[hybrid DFT (HSE06)] PtPd₂Zn₆ (space group C2/m, no. 12), -2.25% biaxial strain in the (001) plane, other dimensions held: calculated band gap = 0.00 eV
[DFT-PBEsol] Hg2Cd3Se4Te (space group Imm2), on the lattice of Hg2Zn3Se4Te: calculated band gap = 0.00 eV
[HSEsol] Ag2SiTe3 (space group Imm2), -1.5% uniaxial strain along [100]: calculated band gap = 0.00 eV
[M06-HF] PbCdF₄ (space group P4/mmm, no. 123), at 10 GPa: calculated band gap = 11.79 eV
[DFT-PBEsol] Hf₄C₃ (space group R-3m, no. 166): calculated band gap = 0.00 eV
[hybrid DFT (HSE06)] TaNb₂MoW₁₂ (space group Fmmm, no. 69), at 8 GPa: calculated band gap = 0.00 eV
[SOGGA] Fe₉Al₂Ga (space group C2/m, no. 12), Immm order: calculated band gap = 0.00 eV
[r2SCAN+rVV10] Mg2V2O7 (space group P-1), -0.5% uniaxial strain along [010]: calculated band gap = 3.06 eV
[DFT (r2SCAN)] aluminum niobate (AlNbO₄) (space group P2₁2₁2, no. 18), +1% biaxial strain in the (100) plane: calculated band gap = 2.72 eV
[hybrid DFT (HSE06)] TiVO₄ (space group Pmc2₁, no. 26): calculated band gap = 2.64 eV
[GAM] Sr₂Hg₂InGa₅ (space group C2, no. 5): calculated band gap = 0.00 eV
[DFT-PBEsol] BaAu4Sb2 (space group R-3m), on the lattice of SrAu4Sb2: calculated band gap = 0.00 eV
[hybrid DFT (HSE06)] La₂RhPdB₂N₂ (space group P-4m2, no. 115): calculated band gap = 0.00 eV
[TASK] OsAsSe (space group P2₁/c, no. 14): calculated band gap = 1.21 eV
[DFT-PBEsol] Bi₃RuSc₂O₉ (space group P-3m1, no. 164), on the lattice of Bi3RuFe2O9: calculated band gap = 0.00 eV
[rev-vdW-DF2] Sc₆SiC₂I₆ (space group C2/m, no. 12) (remark: doubtful: the gap is so narrow that the bands may be crossed or inverted): calculated band gap = 0.05 eV
[PBEsol+DMFT] Ta3Ni (space group Pm-3n): calculated band gap = 0.00 eV
[LC-ωPBE] Zr₅S₄Se₆ (space group P3m1, no. 156): calculated band gap = 5.47 eV
[hybrid DFT (HSE06)] W3GaC2 (space group P63/mmc), -2.4% biaxial strain in the (0001) plane: calculated band gap = 0.00 eV
[r2SCAN+D3(BJ)] C₇H₁₃Cl₂N (space group P2₁2₁2₁, no. 19): calculated band gap = 5.39 eV
[LDA (VWN)] Ga₂AlN₂P (space group P3m1, no. 156): calculated band gap = 0.00 eV
[HSEsol] SrCr₇O₁₂ (space group Im-3, no. 204): calculated band gap = 0.00 eV
[r2SCANh] MgTe2O5 (space group C2/c): calculated band gap = 3.55 eV
[hybrid DFT (HSE06)] In₄GeBi₂Te (space group I-42m, no. 121), on the lattice of In4GeSb2Te: calculated band gap = 0.00 eV
[HSEsol] CaLaNi₄Ge₄ (space group P4/mmm, no. 123): calculated band gap = 0.00 eV
[DFT-PBEsol] Sr₂Ca₂AsBiO (space group I4mm, no. 107), -1.5% biaxial strain in the (110) plane: calculated band gap = 0.76 eV
[r2SCAN0] KScS₂ (space group C2, no. 5): calculated band gap = 4.70 eV
[r2SCAN+D3(BJ)] S (space group P21/c): calculated band gap = 2.42 eV; vs experiment: S (native sulfur, Fddd): band gap 2.6 eV (approximate)
[r2SCAN+D3(BJ)] Sb₄Al₃PAs₆ (space group R3m, no. 160): calculated band gap = 0.00 eV
[PBEsol+SOC] NaNdO₂ (space group R-3m, no. 166), at 3 GPa: calculated band gap = 0.00 eV
[DFT (r2SCAN)] MnPd8 (space group I4/mmm), spins alternating (101) planes: calculated band gap = 0.00 eV
[hybrid DFT (HSE06)] cubic perovskite silver tantalate: calculated band gap = 3.42 eV